We ran PET-MAD-S 1.6 (machine-learned potential) on CaZn3Al4 (#123) and found that its lowest optical phonon at the zone centre (negative if imaginary) is 81.58 cm⁻¹. When Sc3Ti3Ru2Al4 (#139) (shear strain of +4.5% between the [100] and [001] directions) is calculated with PET-MAD-S 1.6 (machine-learned potential), the lowest optical phonon at the zone centre (negative if imaginary) is 110.4 cm⁻¹. When Ag2CdGeS3Se (#8) is calculated with r2SCAN meta-GGA, the lowest optical phonon at the zone centre (negative if imaginary) is 32.05 cm⁻¹. When VRuGe (#187) is calculated with DFT (PBEsol), the lowest optical phonon at the zone centre (negative if imaginary) is 79.61 cm⁻¹, the resistivity from phonons at 300 K (in the basal plane) is 48.44 μΩ cm, the resistivity from phonons at 300 K (along c) is 34.44 μΩ cm, the electron-phonon coupling constant λ is 0.912 and the electrons' mean free path at 300 K is 2.331 nm. When ZrAuGe2 (#129) is calculated with HSE06 hybrid DFT, the lowest optical phonon at the zone centre (negative if imaginary) is 20.51 cm⁻¹. We ran PET-OMAD-S (machine-learned potential) on Sc3Pd2Ga3Si (#189) and found that its lowest optical phonon at the zone centre (negative if imaginary) is 109.1 cm⁻¹. When Heusler NbCo2Al (shear strain of +1.5% between the [001] and [110] directions) is calculated with PET-OMat-S (machine-learned potential), the lowest optical phonon at the zone centre (negative if imaginary) is 200.2 cm⁻¹. We ran r2SCAN meta-GGA on Nb4Mo3Ni (#47) and found that its lowest optical phonon at the zone centre (negative if imaginary) is 92.82 cm⁻¹.